Sn4Ge4SeS7 (P1)
functional: DFT-HSE06
calculated energy band gap: 1.46 eV